intermetallic TaCr4Al3 (space group P4/mmm, No. 123) was studied in rSCAN (remark: doubtful: it includes the strain energy of another functional's geometry), where its heat of formation equals -0.1 eV/atom.
Within DFT-r2SCAN, Sn3Pb3C4Ge2 (space group Pmm2, No. 25) (-1% strain applied along the [100] axis) is found to have a mean density of states in a window of roughly ±0.4 eV centred on E_F of 0.141 states/eV per atom, a strain energy of 0.911 meV/atom and a longitudinal stress in uniaxial tension (+) or compression (−) of -1.317 GPa.
Within DD-r2SCANH, Ca4Bi2O (space group I4/mmm) (+2.4% shear strain between [001] and [100]) is found to have a calculated bandgap of 1.6 eV.
Within DFT-PBEsol, Li3N (space group P6/mmm) (-1.2% biaxial strain in the (0001) plane) is found to have a hole eff. mass (directional harmonic avg.) of 1.348 m_e, a strain energy of 2.076 meV/atom and a direction-averaged in-plane stress σ_ip (positive for tension) of -2.052 GPa.